DFT results

DFT-r2SCAN run on GaTi4Ge7 [C2], Vac_Ge[0] defect (site 2 of 5), 48-atom supercell, referenced to the pure elements finished: formation enthalpy = 0.9 eV
DFT-PBEsol run on Mg2Y2Cu [C2/c], neutral Y vacancy, 30-atom cell, from the pure elements finished: formation enthalpy = 1.8 eV
DFT-PBEsol run on Co3PdNi3 [R3], neutral Pd vacancy, 28-atom cell, from the pure elements finished: formation enthalpy = 1.9 eV
BEEF-vdW run on Ta3Ru4Cu [Pmmm], neutral Ru vacancy (next to 6 Ru and 8 Ta), 32-atom cell, from the pure elements (remark: doubtful: it includes the strain energy of another functional's geometry) finished: formation enthalpy = 1.9 eV
PET-MAD-S 1.6 (machine-learned potential) run on SnGe9Si2 [P-4m2], neutral F interstitial, 48-atom cell, from the pure elements finished: formation enthalpy = -2.1 eV
DFT-PBEsol run on AuV4SiC2 [P-6m2], neutral antisite vanadium on the Au sublattice, 32-atom supercell, referenced to the pure elements finished: formation enthalpy = 0.3 eV
DFT-r2SCAN run on Ga8In2P5Sb5 [Cm], P_In[0] defect (next to 2 P and 2 Sb), 40-atom supercell, referenced to the pure elements finished: formation enthalpy = 2.0 eV
rVV10 run on W3SnS4Se4 [Pm], neutral Sn-on-W antisite (next to 1 S and 5 Se), 24-atom cell, from the pure elements finished: formation enthalpy = 3.3 eV
DFT-r2SCAN run on MgCd5S4Te2 [P3m1], neutral S vacancy (site 4 of 4), 36-atom cell, from the pure elements finished: formation enthalpy = 3.1 eV
MS1 run on Al2InPSb2 [P3m1], Al_Sb[0] defect (next to 1 Al and 3 In), 54-atom supercell, referenced to the pure elements (remark: doubtful: it includes the strain energy of another functional's geometry) finished: formation enthalpy = 1.1 eV
PET-OMat-S (machine-learned potential) run on ordered GaAs0.125Sb0.875 [Amm2], Ga_i[0] defect, 32-atom supercell, referenced to the pure elements finished: formation enthalpy = 1.3 eV
DFT-PBEsol run on Pd4BaB [Pnma], Vac_Ba[0] defect, 24-atom supercell, referenced to the pure elements finished: formation enthalpy = 3.8 eV
r2SCAN+D3(BJ)-ATM run on Cd2OS [Cm], Vac_S[0] defect (site 1 of 2), 32-atom supercell, referenced to the pure elements finished: formation enthalpy = 2.6 eV
DFT-r2SCAN run on Al3PtTi2 [Imma], Vac_Ti[0] defect (next to 10 Al and 2 Ti), 24-atom supercell, referenced to the pure elements finished: formation enthalpy = 2.6 eV
r2SCAN-L run on Zr12HfMg3 [P4/mmm], Hf_Mg[0] defect (site 2 of 2), 32-atom supercell, referenced to the pure elements (remark: doubtful: it includes the strain energy of another functional's geometry) finished: formation enthalpy = 0.3 eV
PBEsol+D3 run on Ca2GeP2 [Cmc21], P_i[0] defect, 30-atom supercell, referenced to the pure elements (remark: doubtful: it includes the strain energy of another functional's geometry) finished: formation enthalpy = 0.8 eV
GAM run on AlGa5InAs7 [R3m], Vac_Ga[0] defect (site 2 of 5), 42-atom supercell, referenced to the pure elements (remark: doubtful: it includes the strain energy of another functional's geometry) finished: formation enthalpy = 2.8 eV
vdW-DF2 run on Ga4Ir2Sc [R-3m], Vac_Ga[0] defect (11-fold site), 49-atom supercell, referenced to the pure elements (remark: doubtful: it includes the strain energy of another functional's geometry) finished: formation enthalpy = 0.0 eV
HSE06+D3(BJ) run on Hf2Ti2SSe7 [P3m1], neutral S-on-Se antisite (site 5 of 7), 36-atom cell, from the pure elements (remark: doubtful: it includes the strain energy of another functional's geometry) finished: formation enthalpy = -0.5 eV
DFT-PBEsol run on Ir9Ti2Sc [P4/mmm], Vac_Ir[0] defect (site 1 of 4), 48-atom supercell, referenced to the pure elements finished: formation enthalpy = 2.6 eV
DFT-PBEsol run on Li2ScMnS4 [P2/m], neutral S vacancy (next to 3 Li, 2 Mn and 1 Sc), 32-atom cell, from the pure elements finished: formation enthalpy = 1.8 eV
DFT-r2SCAN run on Mo2WTa2Si3 [C2/c], W_Ta[0] defect, 32-atom supercell, referenced to the pure elements finished: formation enthalpy = 0.8 eV
r2SCAN+rVV10 run on Pt2TaS2Se4 [P3m1], Vac_Se[0] defect (site 1 of 4), 36-atom supercell, referenced to the pure elements (remark: doubtful: it includes the strain energy of another functional's geometry) finished: formation enthalpy = 1.9 eV
MS-PBEl run on SrPbSn2O6 [Imm2], neutral Sn vacancy, 30-atom cell, from the pure elements (remark: doubtful: it includes the strain energy of another functional's geometry) finished: formation enthalpy = 6.4 eV